Computed values

MnMo2CoGe2 in P3m1 / SevenNet-l3i5 (machine-learned potential) / formation energy -0.10 eV/atom
ZrSiC2 in P3m1 / SevenNet-0 (machine-learned potential) / elastic constant C44 42.66 GPa / Poisson's ratio (Hill average) 0.352 / longitudinal speed of sound in a polycrystal 7.664 km/s / transverse speed of sound in a polycrystal 3.664 km/s / elastic Debye temperature 517.6 K
body-centered cubic Li, initial space group I-43d / PET-OMat-S (machine-learned potential) / bulk modulus 13 GPa; vs experimental value: bulk modulus 11.6 GPa (bcc, 298 K)
Ba2FeGe2O7 in P-421m / PBE+U / volume 17.1 Å³/atom